Calculated properties

compound	system	theory	remark	¹⁷O C_Q [MHz]
melt-quenched amorphous InGaZnO₄ (quench rate 270 K/ps)	O atom (bonded to 1 In, 1 Ga and 1 Zn at 1.82 to 2.11 Å), quenched structure 5, no defects	r2SCAN with semicore states	such values missed their lab check; a learned potential made the glass	4.75